Computed values

With r²SCAN+rVV10, we obtain for a polar Pca2_1 ZrO2(001) slab between the (110) faces of two molybdenum electrodes shorted together (8 cation planes thick, bcc Mo strained to fit the film, abrupt single-domain model, polarization counted from cubic fluorite, with 1/2 O removed and 1/2 F added for each outermost cation at its top interface, polarized away from the top interface) (remark: not checked against measurements; includes any change in the interface's reconstruction) an energy change from the stoichiometric interface (relative to O2 and F2 at 0 K, uncorrected) of 0.29 eV per O replaced.
Calculations on an MFM capacitor at V = 0 (film: Pca21 Hf0.5Zr0.5O2 (001), both electrodes: IrO2 (100) with O termination) (8 cation planes thick, ordered alloy, rutile IrO2 strained to fit the film, abrupt single-domain model, polarization counted from cubic fluorite, with 1/2 O removed and 1/2 F added for each outermost cation at its top interface, polarized away from the top interface) with LDA on r²SCAN+rVV10 geometries (remark: not checked against measurements; the reference film became distorted at an interface; includes any change in the interface's reconstruction) yield an energy change from the stoichiometric interface (relative to O2 and F2 at 0 K, uncorrected) of -1.10 eV per O replaced.
Calculations on an MFM capacitor at V = 0 (film: Pca21 Hf0.5Zr0.5O2 (001), both electrodes: TiN (111) with Ti termination) (8 cation planes thick, ordered alloy, rock-salt TiN strained to fit the film, abrupt single-domain model, polarization counted from cubic fluorite, with 1/2 O removed and 1/2 N added for each outermost cation at its top interface, polarized away from the top interface) with PBEsol on r²SCAN+rVV10 geometries (remark: not checked against measurements; the film became distorted at an interface; the reference film became distorted at an interface; includes any change in the interface's reconstruction) yield an energy change from the stoichiometric interface (relative to O2 and N2 at 0 K, uncorrected) of 1.88 eV per O replaced.